Simulation summary

Cs2KMoF6 (Fm-3m) by LDA => computed band-gap energy 1.59 eV